DFT results

## bare Si(100), with buckled dimers (p(2×2)), surface Si atom (bonded to 3 Si, and to C of the adsorbate; 0.2 Å below the adsorbate-free surface's top heavy atom) beside reacted AlMe2Cl (split into CH3AlCl (on Si) and CH3 (on Si)), coverage 0.85 per nm²
r²SCAN+rVV10 results
remark: other products may be lower
minimum Si–Si bond length: 2.37 Å
maximum Si–Si bond length: 2.41 Å
Si–C bond length to the adsorbate: 1.88 Å